Simulation summary

crystal  case  functional  remark  Hf 4f7/2 core ionization energy (relative to the vacuum level of the surface with no adsorbate, calibrated using one experimental peak) [eV]
bare monoclinic-phase HfO2 (-111) substrate  surface Hf atom (bonded to 6 O, and to O of the adsorbate; 1.4 Å below the adsorbate-free surface's top heavy atom; one of 2 alike) beside the adsorbed product of the step CCTBA → CO* + C11H10Co2O5* (CCTBA dissociates at its Co-C bond), coverage 0.76 per nm²  HSE06 ΔSCF on r2SCAN+rVV10 geometries  its lab check passed, but had no case like this; its calibration, in a metal, may not carry over; the product may have lower forms; less sure for a transition metal in a compound  21.70